DFT results

Task: estimate the PET-OMAD-S+D3(BJ) (machine-learned potential) result for orthorhombic Al$_4$P$_3$As in Amm2, orthorhombic (uniaxial strain ∥ [010]: +2.4%).
Answer: strain energy per atom 3.740 meV atom⁻¹ and axial stress under uniaxial loading (tensile positive) 2.483 GPa